{"formula": "Ga2AlAs2Sb", "sg": "P3m1", "case": "(11-20) surface, 4.2 Å film", "xc": "PBE", "ionization energy [eV]": 5.21}
{"formula": "(11-20)-oriented rhombohedral GeTe surface", "case": "d_slab = 12.5 Å", "xc": "PBEsol", "ionization energy [eV]": 4.68}
{"formula": "(11-20)-oriented Hg2AsI surface", "sg": "R3m", "case": "d_slab = 9.0 Å", "xc": "PBEsol", "ionization energy [eV]": 5.26}
{"formula": "(11-20)-oriented Sr2H3I surface", "sg": "P-3m1", "case": "d_slab = 6.4 Å", "xc": "r2SCAN", "ionization energy [eV]": 4.09}
{"formula": "(001)-oriented rock-salt PbSe surface", "sg": "Fm-3m", "case": "d_slab = 15.4 Å", "xc": "PBE0@PBE", "ionization energy [eV]": 5.05}
{"formula": "AuAlSe2", "sg": "Pmn21", "case": "ultrathin sheet, 4-layer", "xc": "HSE06@PBE", "ionization energy [eV]": 5.15}
{"formula": "(11-20)-oriented MgZnO2 surface", "sg": "R-3m", "case": "d_slab = 9.0 Å", "xc": "PW91", "ionization energy [eV]": 4.54}
{"formula": "alpha-MgH2", "sg": "P42/mnm", "case": "(001) surface, 13.5 Å film", "xc": "PBEsol+D3(BJ)", "ionization energy [eV]": 5.28}
{"formula": "(10-10)-oriented 2H-SiC surface", "sg": "P63mc", "case": "10.7 Å film with H-terminated surfaces", "xc": "PBEsol+D3(BJ)", "ionization energy [eV]": 4.92}
{"formula": "(100)-oriented InGaS2 surface", "sg": "Pmn21", "case": "d_slab = 7.6 Å", "xc": "PBEsol", "ionization energy [eV]": 5.79}
{"formula": "Sn2S3Se", "sg": "Pm", "case": "ultrathin sheet, 2-layer", "xc": "PBE+D3(BJ)", "ionization energy [eV]": 6.35}
{"formula": "(111)-oriented antifluorite Mg2Sn surface", "sg": "Fm-3m", "case": "d_slab = 3.9 Å", "xc": "PBEsol", "ionization energy [eV]": 3.71}
{"formula": "Ga2TeSe", "sg": "P-3m1", "case": "sheet, 1 layer", "xc": "r2SCAN+D3(BJ)", "remark": "doubtful", "ionization energy [eV]": 5.35}
{"formula": "InGaN2", "case": "slab cut parallel to the (010) plane, around 12 Å in thickness, indices relative to the ordered structure's axes", "xc": "WC", "ionization energy [eV]": 5.17}
{"formula": "GeAsSe", "case": "In on the Ge site (site 2 of 2) in a sheet, 1 out of 8", "xc": "LDA", "ionization energy [eV]": 5.77}
{"formula": "(100)-oriented GaAlAs2 surface", "sg": "Pmn21", "case": "d_slab = 8.1 Å", "xc": "r2SCAN", "ionization energy [eV]": 5.65}
{"formula": "(11-20)-oriented Mg2AsCl surface", "sg": "R3m", "case": "d_slab = 4.4 Å", "xc": "SCAN", "ionization energy [eV]": 5.56}
{"formula": "HfPtSSe3", "sg": "Pm", "case": "ultrathin sheet, 2-layer", "xc": "r2SCAN+rVV10", "remark": "doubtful", "ionization energy [eV]": 5.49}
{"formula": "(001)-oriented GeSiO4 surface", "sg": "P21", "case": "d_slab = 21.4 Å", "xc": "PBE", "ionization energy [eV]": 8.07}
{"formula": "(0001)-oriented hexagonal diamond Sn surface", "sg": "P63/mmc", "case": "7.6 Å film with H-terminated surfaces", "xc": "revPBE+D3(BJ)", "ionization energy [eV]": 4.41}
{"formula": "(010)-oriented InI surface", "sg": "Cmcm", "case": "d_slab = 6.2 Å", "xc": "PBE+SOC", "ionization energy [eV]": 4.76}
{"formula": "Al4P2AsSb", "sg": "R3m", "case": "(11-20) surface, 10.1 Å film", "xc": "HSE06", "ionization energy [eV]": 5.38}
{"formula": "(110)-oriented chalcopyrite MgSnP2 surface", "case": "d_slab = 6.3 Å", "xc": "PBE", "ionization energy [eV]": 5.33}
{"formula": "6R-PbI2", "sg": "R-3m", "case": "sheet, 4 layers", "xc": "HSE06", "ionization energy [eV]": 6.66}